* trigonal Si2SnC (space group P31m, trigonal): r²SCAN volume per atom 17.4 Å³ per atom
* monoclinic In3Ga3P2Sb4 (space group Cm, monoclinic): PBE+D3(BJ) (remark: doubtful: it includes the strain energy of another functional's geometry) ΔEf -0.10 eV/atom
* monoclinic ordered PtSi0.75Ge0.25 (space group Pm, monoclinic): PBE (remark: doubtful: it includes the strain energy of another functional's geometry) enthalpy of mixing ΔH_mix from the Pnma end members PtSi and PtGe 5.454 meV/atom
* rhombohedral PtIr(11-20) surface (space group R-3m, rhombohedral), slab thickness = 5.5 Å: PET-OMAD-S (machine-learned potential) surface energy γ 2.67 J/m²
* monoclinic CoAl(001) surface (space group C2/m, monoclinic), slab thickness = 15.5 Å: PBEsol calculated energy band gap 0.00 eV [expt.: bulk CoAl (Pm-3m): band gap 0 eV (metallic, no gap)]
* trigonal ordered CuIn0.5Al0.5O2(11-20) surface (space group P-3m1, trigonal), slab thickness = 4.6 Å: PBEsol calculated direct band gap 0.419 eV
* MnP-type NiSi(001) surface (space group Pnma, orthorhombic), slab thickness = 5.6 Å: r2SCAN+rVV10 (remark: doubtful: it includes the strain energy of another functional's geometry) surface energy γ 2.27 J/m²
* B1 MgO(110) surface, slab thickness = 6.0 Å: PBE0@PBE electron affinity 2.20 eV [expt.: MgO (Fm-3m): electron affinity 0.85 eV]
* tetragonal ordered Mg0.5Zn0.5F2 (space group P-42_1m, tetragonal): SevenNet-l3i5 (machine-learned potential) bulk modulus B 94 GPa
* YNiSb (space group F-43m): PBEsol calculated largest energy gap near the Fermi level 0.292 eV, calculated gap between the highest occupied and lowest unoccupied levels 0.292 eV
* monoclinic In2Ge2O7(110) surface, slab thickness = 5.3 Å: HSE06@PBE electron affinity 5.61 eV
* hexagonal TaW2N3 (space group P-6m2, hexagonal), N_i^0 center, 24-atom host supercell, chemical potentials taken from the elemental phases: PBE defect formation enthalpy ΔHf 3.43 eV
* NiAg2 (space group Fmmm): EAM (force field) volume per atom 15.5 Å³ per atom
* monoclinic ordered FeTe1.5S0.5 (space group Pm, monoclinic): PBE (remark: doubtful: it includes the strain energy of another functional's geometry) enthalpy of mixing ΔH_mix from the Pnnm end members FeTe2 and FeS2 86.40 meV/atom
* hexagonal CoPd(11-20) surface (space group P-6m2, hexagonal), slab thickness = 7.9 Å: PBEsol DOS within ~0.2 eV of EF 1.232 states/eV per atom, spin polarisation of the electronic states near the Fermi level -75.30 %, largest local magnetic moment (spin contribution) 2.014 μ_B
* rock-salt PbTe (space group Fm-3m, cubic), Sb_Pb center, dopant: Sb, 25%: PBEsol+SOC (remark: doubtful) net magnetic moment of the simulation cell (spin only) 0.000 μ_B, largest local magnetic moment (spin contribution) 0.000 μ_B
* KO3Cl phase II(11-20) surface (space group R3m, rhombohedral), slab thickness = 8.6 Å: SevenNet-0 (machine-learned potential) surface energy γ 0.13 J/m²
* rhombohedral PtTe (space group R-3m, rhombohedral), Te_i^0 center, periodic cell with 28 atoms: PBE DOS within ~0.4 eV of EF 0.448 states/eV per atom
* SnGeSe2S2, sheet: PBEsol electron affinity 5.62 eV
* trigonal ordered Sn0.5Ge0.5(11-20) surface (space group P3m1, trigonal), H-terminated 8.6 Å slab: PBE+D3 ionization energy 4.46 eV
* orthorhombic ordered Sr0.5Ca0.5IrO3 (space group Amm2, orthorhombic): PBE average nearest-neighbor distance around Sr (CN = 8) 2.561 angstrom
* Fe3CoPtNi (space group P3m1): PET-OMat-S (machine-learned potential) ΔEf -0.06 eV/atom
* LiRhAl2 (space group Fm-3m), Ge substituting for Al, 1 in 16: PET-OMat-S (machine-learned potential) substitution energy 0.54 eV
* VWSi4 (space group C2/m), (110) surface, 8.8 Å film: r²SCAN surface energy γ 2.35 J/m²
* GaAl3As4 (space group Cm), (010) surface, 9.9 Å film: LDA calculated energy band gap 1.39 eV [expt.: bulk Ga0.25Al0.75As (alloy, F-43m): band gap 2.0 eV (300 K, indirect, Schottky barrier photoresponse)]
* rhombohedral ordered Mg0.5Zn0.5Se (space group R3m, rhombohedral): HSE06@PBE calculated direct band gap 2.473 eV
* Pd2Si (space group P-62m), (10-10) surface, 17.0 Å film: PBE mean NN distance 2.453 angstrom, z_max − z_min of the slab's atomic positions 15.41 angstrom, minimum nearest-neighbour distance 2.377 angstrom
* trigonal Hf3Rh3Si2Ge (space group P3, trigonal), Ga_Si center (next to 3 Hf and 6 Rh), on 1 of 6 sublattice sites: r2SCAN+rVV10 DOS within ~0.4 eV of EF 0.508 states/eV per atom
* InGa3Se2S2 (space group P3m1), Zn substituting for In, 1 in 4: MACE-MPA-0+D3(BJ) (machine-learned potential) substitution energy 0.04 eV
* Si3C (space group Pmn21), (100) surface, 5.0 Å film: PET-OMat-S (machine-learned potential) surface energy γ 1.36 J/m²
* trigonal ordered Mg0.5Zn0.5S0.5Se0.5 (space group P3m1, trigonal), H_i^0 center, periodic cell with 36 atoms: HSE06 calculated largest energy gap near the Fermi level 1.597 eV, calculated gap between the highest occupied and lowest unoccupied levels 0.574 eV, net magnetic moment of the simulation cell (spin only) 1 μ_B, largest local magnetic moment (spin contribution) 0.187 μ_B
* trigonal K2Sb2ZrS6 (space group P-3, trigonal), Sb_i^0 center, periodic cell with 33 atoms: PBEsol maximum change in position of a host atom 0.223 angstrom